According to r2SCAN+rVV10, SrAlSb (Pnma) has a mean atoms-in-molecules (AIM) charge on Sr of 1.40 e, a mean atoms-in-molecules (AIM) charge on Al of 0.46 e and a mean atoms-in-molecules (AIM) charge on Sb of -1.86 e.